Computed values

Ir2MnTe6 (iridium manganese telluride), film, in (010) orientation,, ≈8-Å-thick layer, indices in the ordered crystal's lattice basis by HSE06 → density of states within about 0.2 eV of the Fermi level 0.363 states/eV per atom, spin polarisation near the Fermi level 6.42 %, largest spin moment on one atom 4.057 μB
intermetallic LaCoAl (space group P21/c, no. 14), (100) surface, 9.4-Å-thick slab by HSE12 → density of states within about 0.2 eV of the Fermi level 0.522 states/eV per atom
intermetallic SrRhZn (space group Pnma, no. 62), (110) surface, 7.7-Å-thick slab by optB88-vdW → density of states within about 0.2 eV of the Fermi level 0.524 states/eV per atom
intermetallic HfZr3Pd2 (space group P4mm, no. 99), (110) surface, 7.0-Å-thick slab by PBEsol → surface energy 2.0 J/m2
TiPd4Al3 (space group R-3m) by HSEsol → density of states within about 0.4 eV of the Fermi level 0.367 states/eV per atom
intermetallic Sc10Ga3Bi3 (space group P-62m, no. 189), neutral Bi(Ga) center, relative to the pure elements, supercell of 32 atoms by r²SCAN → formation energy -0.2 eV
CsH2N (space group P21/m, no. 11), (010) surface, 10.4-Å-thick slab by r²SCAN → electron affinity 0.8 eV
InPd4Bi2Sb (indium palladium bismuth antimonide) (space group Imm2, no. 44) by vdW-DF-cx (remark: doubtful: it includes the strain energy of another functional's geometry) → energy of mixing from InPd4Sb3 and InPd4Bi3 in the Imm2 structure 2.654 meV/atom
Ga7P3As4 (space group Imm2), Sn substituting for Ga (site 4 of 7), 1 in 14 by PET-OMat-S (machine-learned potential) → substitution energy 1.2 eV
In3AlP2As2 (space group C2, no. 5), neutral P(In) center (site 2 of 2), 32-atom supercell by PBEsol (remark: doubtful) → net spin moment of the cell 0.177 μB, largest spin moment on one atom 0.022 μB
TiMoVO6 (space group P42nm), (100) surface, 9.4 Å film by HISS (remark: doubtful: this k-mesh is coarse for a metal) → ionization potential 6.4 eV
Ag2Ga2STe3 (space group C2), P substituting for Te (site 1 of 2), 1 in 12 by r2SCAN+D4 → net spin moment of the cell 1 μB, largest spin moment on one atom 0.275 μB